Crystal & Case & Method & Remark & Infrared band strength per cell for out-of-plane polarisation [km/mol] \\
\hline
SiO2(101) (α-cristobalite, 4.9 single silanols/nm²) & band of the rock of CH3 bonded to Si (mixed with the antisymmetric Si-C stretch of CH3 bonded to Si; the 2nd highest in wavenumber of 3 such; 2 modes per cell) at the reacting site before the step O-SiMe3* + AlMe2(OiPr) → O-AlMe(OiPr)* + SiMe4 (earlier: SiMe3(NMe2) binds at O-H and loses NMe2 as HNMe2), in-plane cell area of 1.6 nm² & rev-vdW-DF2 & not checked against measurements & 0.2 \\